crystal & space group & system & theory & remark & result \\
\hline
OH-terminated amorphous SiO$_{2}$ (4.1 OH nm⁻²) & - & reaction O-[C3H9Si]* + SiH(NMe2)3 → O-SiH(NMe2)2* + [C3H9Si]NMe2 (SiH(NMe2)3 = tris(dimethylamino)silane) at a full inhibitor layer of (dimethylamino)trimethylsilane (bound by SiMe3(NMe2) + H* → SiC3H9* + C2H7N; 2.8 per nm²), 1.45 nm² surface unit cell, gas-phase pressure of 10 Pa & transition-state theory on HSE06-D3(BJ)//r2SCAN+rVV10 & not checked against measurements; one patch of a glass that a learned potential made; the slab has a lower form; with estimated vibrations & log10 of the rate constant from the adsorbed state in s⁻¹ at 250 °C -17.8 \\
amorphous In-Zn oxide (In:Zn = 1:1) & - & O atom (of a hydroxyl; neighbours In at 2.15 Å (which has 6 O), In at 2.18 Å (6 O), In at 2.54 Å (6 O); H at 0.993 Å; 0.99 Å from the defect) at interstitial H (charge +1; as a hydroxyl; nearest metals In at 2.6 Å, Zn at 2.6 Å, In at 2.7 Å, In at 2.9 Å and In at 3.0 Å) & HSE06 ΔSCF on r2SCAN geometries & a learned potential made the glass; includes a lasting rearrangement of the glass; without the cell's charged background, about 0.2 eV higher per unit of positive charge & ΔBE(O 1s) relative to the O mean in the defect-free film 1.41 eV \\
clean ruthenium (0001) surface & - & reaction TaCl5 → TaCl4* + Cl* (dissociative adsorption), surface supercell of 1.01 nm² & rev-vdW-DF2//r2SCAN+rVV10 & not checked against measurements & pre-reaction adsorption energy, negative when bound -3.48 eV; reaction energy relative to the separated reactants -3.39 eV; reaction energy ΔE, separated reactants → product, at the most favorable site found -4.12 eV \\
m-HfO$_{2}$ (space group P21/c) with substitutional Y at 6.25% and Gd at 6.25% of cation sites plus charge-compensating vacancies at 3.12% of O sites & - & zero external stress, random alloy modelled by one Hf$_{28}$Y$_{2}$Gd$_{2}$O$_{62}$ SQS & r²SCAN & - & average low-frequency dielectric constant at constant strain 17.6; lowest principal static dielectric constant at constant strain 15.3; ε$_{2}$^S (static, ε$_{1}$^S ≤ ε$_{2}$^S ≤ ε$_{3}$^S, principal values) 18.0; highest principal static k value at fixed strain 19.6 \\
the reaction CHOH* → CH* + OH* on Al-terminated RuAl(100) & - & - & optB88-vdW//rev-vdW-DF2 & not checked against measurements & reaction energy at infinite separation of the adsorbed species -1.45 eV \\
HfSi$_{2}$ (hafnium silicide) & Cmcm & Si self-interstitial & r²SCAN & another form has nearly the same energy & relaxation volume V$_{rel}$ calculated with a supercell of 216 lattice sites 16.5 Å3; shortest defect–Si distance 2.30 Å; QTAIM charge of the Si defect atom -0.24 e \\
gaseous Hf(NH2)2(NMe2) & - & name: diamido(dimethylamido)hafnium & r2SCAN-D4//ωB97X-D3(BJ) & not checked against measurements & VIE 5.82 eV; adiabatic ionization energy 5.64 eV; vertical electron affinity (VEA) -0.01 eV; EA_ad 0.10 eV; vertical electron detachment energy of the anion 0.33 eV \\
ScF$_{3}$(100) at its fivefold site & - & reaction Sc(acac)* + 2 F* → Sc vacancy + ScF2(acac)(g) at a top Sc atom (originally bonded to 5 F), cell area 1.62 nm² & RPBE//r2SCAN+rVV10 & not checked against measurements; the vacancy's form may be peculiar to r2SCAN+rVV10 & ΔE$_{des}$ of the etch product 4.12 eV \\
W(110) (clean surface) & - & reaction HfCp(NMe2)3 → C11H22HfN3* + H* (by C-H scission; HfCp(NMe2)3 = (cyclopentadienyl)tris(dimethylamido)hafnium) at a full inhibitor layer of ethanethiol (bound by EtSH → C2H5S* + ½ H2; 6.1 per nm²), 1.48 nm² surface unit cell, gas-phase pressure of 10 Pa & transition-state theory on rev-vdW-DF2//r2SCAN+rVV10 & not checked against measurements; a product has no bond to the surface, and might desorb; an unconfirmed saddle; with estimated vibrations & log10 of the net rate per site in s⁻¹ at 150 °C, ignoring competing reactions -36.2; log10 of the net rate per site in s⁻¹ at 250 °C, ignoring competing reactions -30.6; log10 of the net rate per site in s⁻¹ at 350 °C, ignoring competing reactions -26.8 \\
the aqueous cleavage of the Si-Ge bond of SiH-Ge at a corner of a ten-atom cage cut from silicon and capped with H, as on a (111) face, with Si elsewhere (a cluster model of SiGe) by OH⁻ & - & 3 further explicit waters, etchant at 1 mol/L, direct path with no adduct & ωB97M-V/C-PCM//B3LYP-D4 & this method missed its lab check & ΔG$_{RC}$ relative to isolated reactants (T = 25 °C) 41.2 kJ mol⁻¹; TS1 Gibbs energy at 25 °C referenced to the separated reactants (silicon–oxygen bond formation, silicon–germanium bond cleavage and hydrogen transfer) 48.5 kJ mol⁻¹; Gibbs free energy change from the separated reactants to the bond-cleaved intermediate bearing a new group on the central atom at 25 °C -2.7 kJ mol⁻¹; Gibbs free energy change from the isolated reactants to the second transition state (hydrogen transfer) at 25 °C 33.8 kJ mol⁻¹; relative Gibbs energy of the post-reaction complex (25 °C, separated reactants as zero) -33.3 kJ mol⁻¹ \\
hydroxylated α-Al2O3(0001), with 15.3 bridging OH per nm² & - & Hf atom (in Cl2Hf; bonded to 2 Cl, and to 4 O of the surface) of the adsorbed product of the step O-H* + O-HfCl3* → (O)2HfCl2* + HCl (earlier: HfCl4 binds at O-H and loses Cl as HCl), coverage 0.73 per nm² & HSE06 ΔSCF on r2SCAN+rVV10 geometries & its lab check passed, but had no case like this; its calibration, in a metal, may not carry over; the product may have lower forms; less sure for a transition metal in a compound & Hf 4f7/2 XPS peak position on a binding-energy scale zeroed at the adsorbate-free surface's vacuum level and calibrated with one measured line 20.54 eV \\
Ti$_{5}$Si$_{3}$ (titanium silicide) & P6$_{3}$/mcm & vacancy-assisted Pt migration, substituting for Ti, as a complex with a vacant Ti site & optB86b-vdW on r2SCAN geometries & the same calculation in r2SCAN missed its lab check; a lower electronic state may exist & diffusion activation energy at constant vacancy concentration 2.21 eV \\